Simulation summary

r2SCAN+rVV10 gives VO2F (C2/m) a computed band-gap energy of 1.90 eV.